DFT results

Compound  Space group  Case  Functional  Remark  Result
AlH* dissociation to Al* and H* on Al-terminated Al3Ta(110)  -  -  harmonic transition-state theory on rev-vdW-DF2  this method missed its lab check on barriers  log10 of the rate constant of the forward reaction in s⁻¹ at 200 °C 12.8; log10 of the rate constant of the forward reaction in s⁻¹ at 300 °C 12.8; log10 of the rate constant of the forward reaction in s⁻¹ at 400 °C 12.9; log10 kb (s⁻¹ per site, unit coverages) at 300 °C 11.8
Pt(MeCp)Me3 adsorbed on bare Si(100), with buckled dimers (p(2×2))  -  coverage 0.85 per nm², reacted: split into PtC8H13 (on Si) and CH3 (on Si), 4 Pt-C bonds opened  HSE06-D3//r2SCAN+rVV10  the same calculation in r2SCAN+rVV10 missed its lab check; other products may be lower  reactive adsorption energy from the gas (negative if exothermic) -4.42 eV
Ru(0001) with adsorbed Ru(CH2CHCH)  -  -  rev-vdW-DF2  -  adsorbate net charge from Bader charge analysis -0.41 e; ΔΦ (after minus before adsorption) at one adsorbate per 1.02 nm² -0.73 eV; maximum harmonic vibrational wavenumber of the adsorbate 3018 1/cm
an O vacancy with added F near the interface of amorphous SiO2 on amorphous InGaZnO4  -  6.3 Å into the amorphous InGaZnO4 from interface 2  HSE06  one site in one model  total spin moment in charge state +1 0.00 μB; length of the shortest bond formed by the F atom, with Zn, charge state +1 2 Å; IAO charge on the fluorine atom (q = +1) -0.65 e
an isolated pair of neutral Mn and Ag atoms  -  lowest electronic state found, positive if the Ag end is positive  scalar-relativistic r2SCAN  -  μ(R = 0.25 Å) -3.19 D; μ(R = 0.3 Å) 1.06 D; μ(R = 0.35 Å) 1.86 D; μ(R = 0.4 Å) 1.78 D; μ(R = 0.45 Å) 1.91 D; μ(R = 0.5 Å) 2.10 D
a-SiO2 slab carrying 1.4 free OH per nm² of surface  -  etch step (*O)3SiF + HF(g) + HF(g) → (*O)2SiF2 + *OH + HF(g) (HF breaking the Si-O back bond, with a second HF as the proton's relay), 1.45 nm² slab cell, reaction at the Si with starting bonds of 1.58 Å to F and 1.63, 1.63 and 1.65 Å to O, of which the 1.65 Å one is cleaved  HSE06-D3(BJ)//r2SCAN+rVV10  not checked against measurements; a lower adsorbed state, with the proton already passed, may exist; one patch of a glass that a learned potential made; one site of one small amorphous model; the surface is metastable, as it has a lower form  ΔE_ads of the co-adsorbed reactant pair (negative if favorable) -0.70 eV
single adatom of Ru on Mo(110) with one quarter of its top-layer sites taken by Zn  -  -  transition-state theory on r2SCAN+rVV10  not checked against measurements; the added element's arrangement is assumed; the prefactor is assumed, and may be tenfold off  adatom-surface atom exchange rate per path at 25 °C 2e-05 s⁻¹; adatom-surface atom exchange rate per path at 100 °C 0.051 s⁻¹; adatom-surface atom exchange rate per path at 250 °C 380 s⁻¹; adatom-surface atom exchange rate per path at 400 °C 54000 s⁻¹
AlB2-type niobium diboride  P6/mmm  -  r2SCAN + Boltzmann transport  this method missed its lab check  electron mean free path λ along a at 295 K, from the ρλ product and the phonon-limited resistivity 6.22 nm; electron mean free path λ along c at 295 K, from the ρλ product and the phonon-limited resistivity 6.05 nm; electron mean free path along [100], weighted by contribution to the current, at 295 K 6.84 nm; λe along c (current-weighted, T = 295 K) 6.71 nm
β-Si3N4(0001) with 6.0 NH2 and 6.0 NH per nm²  -  etch step (*N)2(*NH)Si(NH2) + HF(g) + NH3(g) → (*N)2(*NH)SiF + NH3(g) + NH3(g) (HF replacing NH2, with NH3 as the proton's relay), 1.50 nm² cell  r2SCAN+rVV10  -  new Si–F bond length in the product 1.61 Å
alpha-Ga2O3  R-3c  N on O's site, charge -1  HSE06  -  nearest-neighbor N–Ga distance (2 Ga atoms) 1.88 Å; N–Ga stretching force constant for the 2 nearest Ga neighbors 12.1 eV/Å²; N–Ga distance (3rd to 4th nearest Ga atoms) 1.97 Å; N–Ga stretching force constant for the 3rd to 4th nearest Ga atoms 7.2 eV/Å²
amorphous Ga-Zn-O with Ga:Zn = 2:1  -  O atom (bonded to 1 Ga and 3 Zn; 2.96 Å from the defect) at an O vacancy (charge +2; the missing O was bonded to 1 Ga and 2 Zn; nearest metals Ga at 1.9 Å, Zn at 2.9 Å, Ga at 2.9 Å, Zn at 3.0 Å and Zn at 3.1 Å)  LAK on r2SCAN geometries  such values missed their lab check; a learned potential made the glass  ¹⁷O quadrupole coupling constant (C_Q) 4.28 MHz
MoBr2(CO)2(g) dissociating to MoBr2(CO)(g) and CO(g)  -  -  B2GP-PLYP-D3(BJ)//ωB97X-D3(BJ)  not checked against measurements  bond dissociation energy (BDE) at 0 K 1.99 eV
low-density a-InGaZnO4 (ρ = 4.75 g/cm³)  -  O atom (bonded to 1 In and 2 Zn; 3.46 Å from the defect) at interstitial H (charge +1; as a hydroxyl; nearest metals In at 2.7 Å, In at 2.8 Å, Zn at 2.9 Å, In at 3.2 Å and In at 3.6 Å)  HSE06 on r2SCAN geometries  such values missed their lab check; a learned potential made the glass; includes a lasting rearrangement of the glass  ¹⁷O quadrupole coupling constant (C_Q) 5.88 MHz
free-standing puckered GeS ML with Sn at one Ge site  -  -  HSE06  a lower bound, as the guest's own compounds aren't counted; not checked against measurements  neutral defect formation energy under Ge-rich conditions, with μ_Sn referenced to α-Sn -0.33 eV; neutral defect formation energy under S-rich conditions, with μ_Sn referenced to α-Sn -0.77 eV
amorphous HfO2 with 6.7 OH/nm²  -  tetrakis(dimethylamido)hafnium adsorbed on a full inhibitor layer of (dimethylamino)trimethylsilane (bound by SiMe3(NMe2) + H* → SiC3H9* + C2H7N; 2.5 per nm²), 1.19 nm² periodic slab model  r2SCAN+rVV10  one patch of a glass that a learned potential made  minimum N(molecule)–H(inhibitor) distance 2.48 Å; precursor Hf height above the top non-hydrogen atom of the undisturbed layer 0.6 Å; adsorbate net charge from Bader analysis 0.01 e
ferromagnetic Ni(100) with one Ni atom at a depth of 5.2 Å replaced by B  -  -  rev-vdW-DF2  this method missed its lab check on pure metals  formation energy of substitutional B on the Ni site relative to BH3(g) − 3/2 H2(g) and ferromagnetic Ni(s) -0.44 eV
*BCl3 → *BCl2 + *Cl over Cu(111)  -  -  RPBE//rev-vdW-DF2  not checked against measurements  ΔEr (each adsorbed species calculated separately) -0.29 eV
single HF molecule on a suspended graphene membrane with a nanopore left by one missing six-membered ring and 6 oxygen atoms replacing the rim carbons  -  permeation TS  r2SCAN+rVV10  -  aperture widening (avg. in-plane shift of nearest atoms away from guest) -0.01 Å; greatest distance by which a membrane atom is displaced 0.01 Å; energy penalty for distortion of the host sheet 0.01 eV; total magnetic moment 0.00 μB
cyclo[CH(SiI3)CHCHCHCH](ads) on NbSi2(10-12), Si-terminated  -  -  optB88-vdW//rev-vdW-DF2  the same calculation in rev-vdW-DF2 missed its lab check  adsorption energy, with more negative values meaning stronger binding -1.52 eV; energy of formation from HI(g), SiH4(g), CH4(g) and H2(g) 2.19 eV
fluorite-type nickel disilicide  -  Ni-site Ti  r2SCAN  not checked against measurements  relaxation volume 13.1 Å^3; dE_f/dε for biaxial strain in the (001) plane, tension positive -81 meV/%; formation energy change per unit tensile strain under [100] uniaxial stress -24 meV/%
BiCl3 adsorbed on hydroxylated α-Al2O3(0001), with 15.3 bridging OH per nm²  -  coverage 0.73 per nm², intact  r2SCAN+rVV10  -  Q_Bader(adsorbate), net -0.15 e; adsorption-induced change in vacuum level, ΔE_vac 1.90 eV
O-vacancy defect near the interface between HfO2 and Si(001)  -  within the amorphous HfO2 layer, 0.3 Å from its boundary with the upper (001) face of Si (interface 1), 1 Hf and 2 Si in the site's first coordination shell  HISS  one site in one model; shallow levels aren't counted; the defect moves or rebonds away from this site; a nearby site is lower  equilibrium charge state for any Fermi level position in the Si gap 0.00 e
the gas-phase ion-pair formation e⁻ + CFBr2I → CBr2I⁺ + F⁻ + e⁻  -  -  PBE0-D3(BJ)//ωB97X-D3(BJ)  not checked against measurements  0 K thermochemical limit for the reaction 8.69 eV
amorphous In-Ga-Zn oxide (In:Ga:Zn = 1:2:1)  -  In atom (with a share of the trapped electrons; neighbours O at 2.15, 2.17 and 2.18 Å; H at 2.43 Å; nearest metal Ga at 2.68 Å; 1.63 Å from the defect) at an O vacancy holding one H (charge -1; as H on metal; the missing O was bonded to 1 In and 2 Ga; nearest metals In at 1.6 Å, Ga at 1.7 Å, Ga at 2.0 Å, Zn at 3.4 Å and In at 3.8 Å)  HSE06 ΔSCF on r2SCAN geometries  not checked against measurements; a learned potential made the glass; metals trap two of the electrons, and in HSE06 such forms are almost never as stable as charge +1; without the cell's charged background, about 0.2 eV higher per unit of positive charge  In 3d core-level binding energy shift relative to the In average in the defect-free film -0.50 eV
dysprosium-doped TiO2 anatase (2 Dy in place of titanium and 1 vacant oxygen site in 8 formula units)  -  lowest-energy configuration found, zero stress, space group P1  r2SCAN+rVV10  not checked against measurements; the anatase cell is probably only metastable; the anatase cell is partly reconstructed  mean bond distance around Ti 1.900 Å; shortest Ti–ligand distance 1.734 Å; effective number of nearest neighbors around Ti 4.9; max. Ti displacement from ideal site 0.71 Å; mean bond distance around Dy 2.263 Å; shortest Dy–ligand distance 2.139 Å
the gas-phase dissociative ionization e⁻ + MgI(NH2) → Mg(NH2)⁺ + I + 2 e⁻  -  -  CCSD(T)//ωB97X-D3(BJ)  not checked against measurements  0 K thermochemical limit for the reaction 10.57 eV
Ni(PF3)4(a) → Ni(PF3)3(a) + PF3(a), NiSi(111), Ni/Si termination  -  -  RPBE//rev-vdW-DF2  the reactant is unbound in this method, so this means little  barrier height from the adsorbed reactant to the transition state 1.56 eV
CsCl-type NiAl(110) / about 10 Å of melt-quenched TaN / CsCl-type NiAl(110) junction  -  min. energy over 3 small samples, stack read from bottom to top, orientation relationship: close-packed rows parallel  r2SCAN  a learned potential made the glass  average net charge of the interlayer's tantalum atoms from Bader partitioning 1.70 e; average net charge of the interlayer's nitrogen atoms from Bader partitioning -1.71 e
gas-phase dissociative electron attachment e⁻ + ZnH(NMe2) → Zn(NMe2) + H⁻  -  -  r2SCAN-D4//ωB97X-D3(BJ)  not checked against measurements  0 K thermochemical limit for the reaction 2.72 eV
amorphous Ta2O5 with 4.7 OH/nm²  -  reaction O-H* + Hf(OtBu)4 → O-Hf(OtBu)3* + tBuOH (Hf(OtBu)4 = tetrakis(tert-butoxo)hafnium), 1.27 nm² periodic slab model  r2SCAN+rVV10  crowded by its periodic images; one patch of a glass that a learned potential made; the slab has a lower form  Bader charge of the reacting Hf atom at the transition state 2.69 e
aqueous cleavage of the Si-O bond of Si(OH)2-O in the ring Si(OH)2O(Si(OH)2O)3 (a cluster model of SiO2) by HF  -  associative pathway, 3 additional explicit waters, etchant concentration 1 mol/L  ωB97M-V/C-PCM//B3LYP-D4  this method missed its lab check  G_rel of the reactant complex (RC) at 25 °C, with the infinitely separated reactants set to zero 13.7 kJ mol⁻¹; G_rel of the Si–F bond-forming, H-transfer transition state TS1 (25 °C, zero at separated reactants) 63.4 kJ mol⁻¹; free energy of intermediate 1 (adduct) at 25 °C with respect to the separated reactants 15.4 kJ mol⁻¹; ΔG of the second intermediate vs. separated reactants (adduct, 25 °C) 40.4 kJ mol⁻¹; relative free energy ΔG of the adduct INT3 at 25 °C with the separated reactants as reference 27.9 kJ mol⁻¹; G(TS4) − G(separated reactants) for Si-O cleavage at 25 °C 29.6 kJ mol⁻¹
gaseous SnH2(NCMe)  -  name: (acetonitrile)dihydridotin  ωB97M-V//ωB97X-D3(BJ)  -  contribution of tin 5p atomic orbitals to the molecular orbital holding the excess electron in the dissociated anion 100 %; rms radius of the added electron's orbital after fragmentation of the anion 2.1 Å